First-principles data

Ge(As) in tetragonal La5In2As (I4/mcm) (site fraction 1/4) was studied in PBEsol, where its density of states within about 0.4 eV of the Fermi level equals 0.966 states/eV per atom.
Within HSE06, Mn(Mo) in cubic TiTaMoRh (F-43m) (site fraction 1/8) (remark: doubtful: it includes the strain energy of another functional's geometry) is found to have a substitution energy of 1.83 eV.
Y(Sr) in rhombohedral SrTi4O8 (R-3m) (site fraction 1/4) was studied in LDA (remark: doubtful: it includes the strain energy of another functional's geometry), where its substitution energy equals -0.21 eV.
Co2NiCu (R3m) was studied in SevenNet-0 (machine-learned potential), where its shear modulus (Hill average) equals 54.74 GPa, its Young's modulus (Hill average) equals 147.5 GPa, its elastic constant C11 equals 304.9 GPa, its elastic constant C12 equals 142.9 GPa, its elastic constant C13 equals 91.19 GPa and its elastic constant C33 equals 224.5 GPa.
cubic LiBa4Bi3O12 (Im-3m) was studied in HSE06, where its calculated band gap equals 2.06 eV.
Within HSE06, neutral Ga(P) (next to 1 Ga and 3 In) in monoclinic In4Ga2P3Sb3 (C2) (24-atom cell, μi = μi(pure element)) (remark: doubtful: it includes the strain energy of another functional's geometry) is found to have a defect formation energy of 1.83 eV.
Within EV93, a thin film exposing the (10-10) face of Mn2AlO6 (approximately 8 Å thick, indexed in the ordered unit cell, with Fe on the outermost Mn sites) is found to have a net moment of 0.44 μB/atom.
Within HSE06, the (010) surface of K2Ag2GeSe4 (Fddd) (10.2 Å film) is found to have a mean distance to the nearest neighbour of 2.600 Å, a distance between the film's outermost nuclei of 9.843 Å and a shortest distance between two atoms of 2.344 Å.
Within TASK, a (110) slab of tetragonal La2AsSb (P4/mmm) (t_film = 9.4 Å) is found to have a calculated smallest direct gap of 0.498 eV.
A (100) slab of monoclinic SrIn2I4 (C2/m) (t_film = 18.2 Å) was studied in PBEsol, where its surface energy equals 0.06 J/m2.
Within PBEsol+DMFT, a (101) slab of C11b Ti2Pd (t_film = 5.9 Å) is found to have a largest lasting moment of a d shell in the paramagnet of 0.508 μB, a largest instantaneous moment of a d shell of 1.768 μB and a mass enhancement of the quasiparticles of 1.343.
Within r2SCAN, Ba2Ag6In (P-3m1) is found to have a calculated band gap of 0.00 eV.
A (101) slab of TlSe-type TlS (t_film = 7.7 Å) was studied in HSE06@PBE, where its calculated smallest direct gap equals 2.218 eV. Measurements on TlS (TlS II, α-NaFeO2 type, R-3m) find an optical gap of 1.0 eV (298 K, metastable high-pressure phase, measured at ambient pressure; approximate, ±0.1 eV, optical absorption).
Within HSE06, a thin film exposing the (001) face of Au2Cu3Al2 (approximately 13 Å thick, indexed in the ordered unit cell, with Ga on the outermost Al sites) is found to have a work function of 4.29 eV.
Within r2SCAN+SOC, the (100) surface of Hf2TaMoSi2 (Pmn21) (7.0 Å film) (remark: doubtful: it includes the strain energy of another functional's geometry) is found to have a surface energy of 2.84 J/m2.
Within r2SCAN, a (311) slab of L12 Ni3Ge (Pm-3m) (t_film = 4.3 Å) is found to have a density of states within about 0.2 eV of the Fermi level of 0.997 states/eV per atom.
C(N) (next to 1 Nb, 1 Ta and 4 Ti) in tetragonal Ti2TaNbN4 (I4/mmm) (site fraction 1/20) was studied in r2SCAN, where its density of states within about 0.4 eV of the Fermi level equals 0.412 states/eV per atom.
Neutral S(Ge) in tetragonal Sr4GeS5 (I4) (40-atom cell, μi = μi(pure element)) was studied in r2SCAN, where its defect formation energy equals 1.96 eV.
Within r2SCAN, a (010) slab of orthorhombic InMnF3 (Ama2) (t_film = 13.5 Å) (remark: not the ground state) is found to have an ionization energy of 4.81 eV.
Neutral V(Yb) in cubic Yb2RuH6 (Fm-3m) (calculated in a cell of 36 atoms) was studied in PBEsol (remark: 4f levels left out; 4f moments left out), where its net spin moment of the cell equals 2 μB and its largest spin moment on one atom equals 0.383 μB.
Within PET-MAD-S 1.6 (machine-learned potential), a neutral Ge vacancy (site 1 of 3) in ZrCr6Ge6 (P6/mmm) (39-atom cell, from the pure elements) is found to have a defect formation energy of 2.29 eV.
Within r2SCAN, neutral O(i) in orthorhombic TiSi (Cmcm) (calculated in a cell of 24 atoms) is found to have a largest shift of a host atom of 0.171 Å.
Within HSE06, tetragonal NaLiMnI4 (I-4) is found to have a volume of 42.4 Å³/atom.
monoclinic Mn3FeSn2F12 (C2) was studied in r2SCAN, where its volume equals 14.9 Å³/atom.